Simulation summary

intermetallic Ni2Al (space group I4/mcm), at 8 gigapascals | CHGNet 0.3.0 (machine-learned potential) | lowest optical phonon at the zone centre (negative if imaginary) -142.3 cm⁻¹
Al2Ga2SbAs3 (space group Pmm2) | MACE-MPA-0+D3(BJ) (machine-learned potential) (remark: without LO-TO splitting) | highest zone-center phonon frequency 347 cm⁻¹
intermetallic AlZr2Au3 (space group P4/mmm), lattice fixed to that of MgZr2Au3 | r2SCAN meta-GGA (remark: doubtful) | Drude plasma energy (along c) 4.697 eV
intermetallic Sc3Cu2Zn3 (space group P-62m), lattice fixed to that of Sc3Pd2Zn3 | HSE06 hybrid DFT | density of states within about 0.2 eV of the Fermi level 0.696 states/eV per atom
BeZnGeSiAs4 (space group I-4) | r2SCAN meta-GGA | lowest optical phonon at the zone centre (negative if imaginary) 99.58 cm⁻¹
D022 vanadium trialuminide, +1.6% uniaxial strain parallel to [100] | DFT-LDA | density of states within about 0.2 eV of the Fermi level 0.252 states/eV per atom | mean Fermi velocity 2.003 10⁵ m/s | energy relative to the unstrained cell 2.210 meV/atom | uniaxial stress, positive in tension 3.153 GPa
TlHF2 (space group R-3m), -1% uniaxial strain along [0001] | vdW-DF3-opt2 | volume 19.5 Å³ per atom
titanium tungsten carbide (Ti2W3C5) (space group Amm2) | MACE-MPA-0 (machine-learned potential) | formation energy -0.22 eV per atom
GeZr3O8 (space group I-42m), lattice fixed to that of HfZr3O8 | HSE06 hybrid DFT | calculated band gap 5.58 eV
intermetallic CdSc3Ag2 (space group P4/mmm) | PET-MAD-S 1.6 (machine-learned potential) | elastic constant C44 50.30 GPa | Poisson's ratio (Hill average) 0.292 | longitudinal speed of sound in a polycrystal 4.457 km/s | transverse speed of sound in a polycrystal 2.415 km/s | elastic Debye temperature 292.6 K
TiNi2Ga (space group P4/mmm) | PET-OMat-S (machine-learned potential) | bulk modulus 150 GPa
KRhSe2 (space group R-3m) | GGA-PBEsol (remark: doubtful) | mean electronic relative permittivity 12.65 | mean lattice thermal conductivity at 300 K 5.239 W/(m K) | lattice thermal conductivity across the c axis at 300 K 6.711 W/(m K) | lattice thermal conductivity along the c axis at 300 K 2.295 W/(m K) | mean lattice thermal conductivity at 300 K with a single isotope of each element 5.324 W/(m K) | long-wavelength refractive index (mean over directions) 3.557
InAlGa2TeSe3 (space group Cm) | HSE06+D3(BJ) | calculated band gap 1.27 eV
ordered BeS0.5Se0.5 (space group I-42d), at 4 gigapascals | r2SCAN meta-GGA | volume 15.1 Å³ per atom
Nb (niobium), (001)-plane biaxial strain: -1% | HSE06 hybrid DFT | density of states within about 0.2 eV of the Fermi level 1.235 states/eV per atom | mean Fermi velocity 6.792 10⁵ m/s
intermetallic Fe3Cu4Ga (space group P4/mmm), lattice fixed to that of Fe3Co4Ga | r2SCAN meta-GGA | lowest optical phonon at the zone centre (negative if imaginary) -40.11 cm⁻¹